Compound & Space group & Theory & D(E) averaged from about 0.4 eV below to about 0.4 eV above EF [states/eV per atom] \\
\hline
Zr2C & P-3m1 & HSEsol & 0.503 \\
4Hc-tantalum diselenide & - & r2SCAN+D3(BJ) & 0.636 \\